Formula	Space group	System	Theory	Cell volume per atom [Å³/atom]
Cd2Hg2S3Se	Pm	-2.25% biaxial strain in the (010) plane	Stillinger-Weber (force field)	25.0
Cs2HfClBr5	I4mm	-	PBEsol	34.3